| formula | space group | case | method | result |
|---|---|---|---|---|
| niobium(IV) carbide | P6̄m2 | - | LDA | DOS within ~0.2 eV of E_F 0.842 states/eV per atom; average Fermi velocity 3.561 10⁵ m/s |
| CsFeO6I | P312 | at 5 GPa | M08-SO | net magnetization 0.22 μ_B/atom |